Calculated properties

| Formula | Case | Functional | Remark | Initial-state O 1s binding-energy shift (relative to its element's mean in the defect-free film) [eV] | Initial-state O 1s binding-energy shift (relative to the same atom without the defect) [eV] |
|---|---|---|---|---|---|
| InGaZnO4 (amorphous, quench rate = 3 K/ps) | O atom (bonded to 1 In, 1 Ga and 1 Zn; 2.80 Å from the defect) at an O vacancy holding one H (charge -1; as H on metal; the missing O was bonded to 2 Ga and 1 Zn; nearest metals Zn at 1.4 Å, Ga at 1.4 Å, Ga at 2.0 Å, Zn at 3.4 Å and Zn at 3.7 Å) | r²SCAN | not checked against measurements; a learned potential made the glass; it may ionize in a larger cell; metals trap two of the electrons, and in HSE06 such forms are almost never as stable as charge +1; without the cell's charged background, about 0.2 eV higher per unit of positive charge; with the core hole its sign may differ | -0.29 | -0.23 |